First-principles data

## amorphous Ga-Zn oxide (Ga:Zn = 1:1), Zn atom (bonded to 4 O; 3.25 Å from the defect) at interstitial H (charge -1; as H on metal; nearest metals Zn at 1.7 Å, Zn at 1.9 Å, Ga at 2.4 Å, Ga at 3.2 Å and Zn at 3.3 Å)
DFT-r2SCAN results
remark: not checked against measurements; a learned potential made the glass; usually not the lowest form at this charge; without the cell's charged background, about 0.2 eV higher per unit of positive charge; with the core hole its sign may differ
initial-state Zn 1s binding energy relative to the average for zinc in the defect-free film: -0.03 eV
initial-state chemical shift of the Zn 1s XPS binding energy from the same atom's defect-free value: -0.02 eV

## protonolysis reaction GeH4(g) + N2H4(g) → GeH3NHNH2(g) + H2(g)
PBE0-D3(BJ)//ωB97X-D3(BJ) results
remark: the same calculation in ωB97M-V missed its lab check on activation energies
H(TS) − H(separated reactants) at 298 K on the singlet (S = 0) surface: 180.5 kJ mol⁻¹

## Ta [Im-3m], Ta-site Ru at the energy barrier top for 1/2[1-11] shear on (110)
DFT-r2SCAN results
Q_Bader(Ru), site nearest the fault plane: -1.46 e
d_min(Ru–X) at the site nearest the fault plane, X = any neighboring atom: 2.679 Å
Q_Bader(Ru), far from the fault: -1.45 e
distance between Ru and its closest neighboring atom, far from the fault: 2.798 Å
V_rel (far from the fault): -5.5 Å³

## α-cristobalite SiO2(101) with a surface Si–CH3 density of 4.9 nm⁻², surface C atom (bonded to 3 H, and to O of the adsorbate; 1.4 Å above the adsorbate-free surface's top heavy atom) beside reacted O3 (turned into CH3O3 (with CH3 from the slab, on Si)), coverage 0.61 per nm²
r2SCAN on r2SCAN+rVV10 geometries results
remark: other products may be lower
atoms-in-molecules (AIM) charge on C in the ground state: 0.44 e
Bader charge of C with the core hole (hole charge included): -0.60 e

## (In, Mo) co-doped rutile TiO2 with 2 In and 1 Mo on Ti sites in 8 formula units, lowest arrangement found, stress-free, space group Imm2, the ideal rutile cell's axes a ≤ b
PBEsol on r2SCAN+rVV10 geometries results
remark: not checked against measurements
average BEC of In along a: 4.08 e
mean Born effective charge Z*bb of In: 4.08 e
mean indium Born dynamical charge along c: 4.00 e
average BEC of O along a: -2.55 e
mean Born effective charge Z*bb of O: -2.55 e
mean oxygen Born dynamical charge along c: -2.91 e

## isolated neutral Cu–Hg atom pair, lowest electronic state found, spin-unrestricted
scalar-relativistic r2SCAN results
total spin squared ⟨S²⟩ at an interatomic distance of 1.4 Å: 0.76
total spin squared ⟨S²⟩ at an interatomic distance of 1.5 Å: 0.76
total spin squared ⟨S²⟩ at an interatomic distance of 1.6 Å: 0.76
total spin squared ⟨S²⟩ at an interatomic distance of 1.8 Å: 0.76
total spin squared ⟨S²⟩ at an interatomic distance of 2 Å: 0.76
total spin squared ⟨S²⟩ at an interatomic distance of 2.2 Å: 0.76

## an extra Mg atom in silicon-rich hydrogenated amorphous silicon nitride (SiN:H) with 13% H, charge 0, mean over cells' lowest sites
DFT-r2SCAN results
remark: the glass is a bond-switching model
total magnetisation: 0 Bohr magnetons

## complex of NbClF4 with SiH2ClF formed when NbF5 and SiH2Cl2 exchange ligands in the gas phase, singlet
r2SCAN-D4//ωB97X-D3(BJ) results
remark: not checked against measurements
enthalpy relative to the separated reactants at 298 K: -43.6 kJ mol⁻¹

## SiBr2_ads → SiBr_ads + Br_ads on silicon-terminated tetragonal MoSi2(112)
optB88-vdW//rev-vdW-DF2 results
remark: the same calculation in rev-vdW-DF2 missed its lab check
activation energy from the adsorbed reactant: 0.18 eV
apparent activation energy relative to the gas-phase reactant: -2.01 eV

## gas-phase reaction GaH2(OiPr) → GaH3 + Me2CO
PBE0-D3(BJ) results
remark: not checked against measurements
ΔH(298 K) of reaction: 115.8 kJ mol⁻¹
molar reaction entropy Δ_rS_m at 298 K and 1 bar: 155 J/(mol K)

## low-density a-InGaZnO4 (ρ = 4.75 g/cm³), In atom (neighbours O at 2.05, 2.10, 2.13, 2.13 and 2.25 Å; nearest metal Ga at 2.86 Å; 2.65 Å from the defect) at interstitial H (charge +1; as a hydroxyl; nearest metals In at 2.5 Å, In at 2.6 Å, In at 2.7 Å, Zn at 2.9 Å and Ga at 3.2 Å)
HSE06 on r2SCAN geometries results
remark: such values missed their lab check, which had only other elements; a learned potential made the glass
¹¹⁵In NQCC (C_Q): 330 MHz
quadrupolar asymmetry parameter ηQ: 0.39

## reaction (Cp)* → CHCHCHCHCH* on Rh(111) precovered with 9.9 O per nm², 1.01 nm² cell
harmonic transition-state theory on RPBE//rev-vdW-DF2 results
remark: the layer rearranges into a higher form than its reference, and a lower one may exist; the search may have missed a lower arrangement of the layer
decadic logarithm of the forward rate coefficient in s⁻¹ at 200 °C: -4.1
decadic logarithm of the forward rate coefficient in s⁻¹ at 300 °C: -1.1
decadic logarithm of the forward rate coefficient in s⁻¹ at 400 °C: 1.0
log10 of the reverse rate constant in s⁻¹ at 300 °C: 12.7